Computed values

formula, symmetry, case, theory, remark, result
cubic RuPd₇, "Fm3̄m, no. 225", "molybdenum replacing ruthenium, substitution level 1/4", r²SCAN, doubtful, average DOS within approximately ±0.4 eV of the Fermi level 1.494 states/eV per atom
tetragonal VPt₇, "I4/mmm, no. 139", -, MS1, -, average DOS within approximately ±0.2 eV of the Fermi level 1.097 states/eV per atom; DOS spin polarization near EF 19.43 %; maximum site-projected spin moment 1.390 μB
tetragonal SrTe₃, "P4̄2₁m, no. 113", "(1 0 0) slab, 3.9 Å thick", r²SCAN, -, E_surf 0.31 J/m^2
HfZr4TiN6, P3m1, "neutral N vacancy (site 6 of 6), 36-atom cell", PBEsol, -, average DOS within approximately ±0.4 eV of the Fermi level 0.348 states/eV per atom
tetragonal Pd₁₂AuIn₃, "P4/mmm, no. 123", -, r²SCAN, -, lattice constant a 4.007 Å; c lattice constant 15.79 Å
LiAlP2S6, -, "Te substituting for P in a sheet, 1 in 8", optB88-vdW, -, M_tot per cell 1 μB; maximum site-projected spin moment 0.373 μB
TiMo2Ge6, C222, "Si substituting for Ge (next to 5 Ge, 2 Mo and 3 Ti), 1 in 24", vdW-DF2, -, average DOS within approximately ±0.4 eV of the Fermi level 0.415 states/eV per atom
trigonal Mg₆SeS₂Te₃, "P31m, no. 157", -, r2SCAN-L, -, CBM effective mass 0.26 mₑ
Mn2Ga3, P4/m, "(110) surface, 8.5 Å film", PBEsol, -, maximum site-projected spin moment 3.501 μB
Ta₄Co₅, -, "thin (100)-oriented layer, approximately 12 Å thick, {110} in cubic notation, with ruthenium replacing the outermost cobalt", HSE06, -, electron work function 3.89 eV
MoCr, Cmmm, "(010) surface, 8.5 Å film", LDA, doubtful: it includes the strain energy of another functional's geometry, E_surf 3.20 J/m^2
tetragonal Y₄AuAl₃, "P4/mmm, no. 123", -, PET-MAD-S 1.6 (machine-learned potential), -, cell volume per atom 23.3 Å³ per atom
MgCdS2, Pmmn, "(010) surface, 13.2 Å film", PBEsol, -, E_surf 0.44 J/m^2
trigonal SnSi₄C₃Ge₂, "P3m1, no. 156", -, GFN1-xTB (tight binding), -, average DOS within approximately ±0.4 eV of the Fermi level 0.130 states/eV per atom
orthorhombic WPd₂, "Immm, no. 71", "neutral tungsten vacancy, supercell size: 27 atoms", r²SCAN, -, mean outward NN displacement Δr around the defect 0.004 Å; maximum host-atom displacement Δr_max 0.068 Å
Hf3Zr2S6Se4, Cm, -, rev-vdW-DF2, -, cell volume per atom 23.4 Å³ per atom